Simulation summary

ScZr4In5 (P4/mmm) by hybrid DFT (HSE06) -> electronic DOS in a window of about ±0.2 eV centered on the Fermi energy 0.537 states/eV per atom
Al16Rh7Ti6 (Fm-3m), neutral aluminum on the rhodium site (AlRh) (site 1 of 2), 29-atom simulation cell, with respect to the elemental phases by SCAN (remark: doubtful: it includes the strain energy of another functional's geometry) -> formation energy 3.53 eV
1T-PtS2 (P-3m1), Nb substituting for Pt, 1 in 9 by sX-LDA -> computed largest spacing between adjacent energy levels near the Fermi level 0.305 eV, computed highest occupied to lowest unoccupied eigenvalue gap 0.286 eV, total spin magnetic moment of the cell 0.998 μ_B, largest single-site spin moment (m_max) 0.704 μ_B [lab value: undoped PtS2 (P-3m1): band gap 0.95 eV (layer-type structure)]
Cu2HgS4Sn (I-42m), tin-site cadmium (CdSn), sublattice concentration 1/5 by DFT-PBEsol -> computed highest occupied to lowest unoccupied eigenvalue gap 0.000 eV
Cl6FeK2Ni (C2) by DFT-PBEsol -> magnetic moment 0.60 Bohr magnetons per atom
Ag2Cu3In(010) surface (Cm), film thickness 6.1 Å by SevenNet-l3i5 (machine-learned potential) -> surface formation energy 0.85 J/m2
Ti4N5 (I4/m) by HSE03 -> electronic DOS in a window of about ±0.4 eV centered on the Fermi energy 0.208 states/eV per atom
AlAs2Ti6 (P-62m), aluminum-site cadmium (CdAl), 25% Cd-doped by r2SCAN+D3(BJ)-ATM+SOC -> electronic DOS in a window of about ±0.4 eV centered on the Fermi energy 0.636 states/eV per atom